Calculated properties

Calculations on the (11-20) surface of ZnAuHf4N2 [#187] (4.8 Å film) with HSE06 yield a calculated Eg of 0.00 eV. With r2SCAN, we obtain for the (001) surface of MoSi2-type Al2Os (4.1 Å film) a calculated Eg of 0.00 eV. Calculations on the (100) surface of Ag2SrGeSi [#107] (8.7 Å film) with HSE06 yield a calculated Eg of 0.00 eV. With HSE06, we obtain for PtLi3NaO4 [#8] (remark: doubtful: a missing or small moment may come from starting with too little spin, or none) a calculated Eg of 0.63 eV. With LDA, we obtain for AgCuSi4P6 [#8] a calculated Eg of 0.00 eV. With HSE06, we obtain for CsIF [#139] a calculated Eg of 3.02 eV. Calculations on the (10-10) surface of AlNi5 [#189] (7.4 Å film) with HSE06 yield a calculated Eg of 0.00 eV. Calculations on the (001) surface of Sc2SbSe [Pnma] (6.7 Å film) with HSE06 yield a calculated Eg of 0.00 eV. When FeSi (B20, P213) is measured, the band gap is 0.05 eV (at low temperature, approximate). Calculations on CsCl-type FeSi with HISS yield a calculated Eg of 0.00 eV. With HISS+SOC, we obtain for the (010) surface of ordered Mg0.5Cd0.5Se [#8] (8.5 Å film) a calculated Eg of 3.24 eV. With r2SCAN, we obtain for the (100) surface of CaNiSb2 [P4/nmm] (6.5 Å film) a calculated Eg of 0.00 eV. Calculations on Co4Pd2PtMn2 [C2/m] with r2SCAN yield a calculated Eg of 0.00 eV. Calculations on IrFeB [#43] with HSE06 yield a calculated Eg of 0.00 eV. Calculations on the (010) surface of Pb2HgS2I2 [C2/m] (8.9 Å film) with HSE06 yield a calculated Eg of 3.05 eV. Calculations on Hg4Zn4TeSSe6 [#6] with HISS yield a calculated Eg of 0.71 eV. In the lab, bulk CdS (hexagonal, P63mc) shows a band gap of 2.42 eV. With BEEF-vdW, we obtain for the (101) surface of CdS [P42/mnm] (10.7 Å film) a calculated Eg of 1.72 eV.